DFT results

| crystal | symmetry | method | volume per atom [Å3/atom] |
|---|---|---|---|
| SrB2O3(OH)2 | Cm | r²SCAN+rVV10 | 9.9 |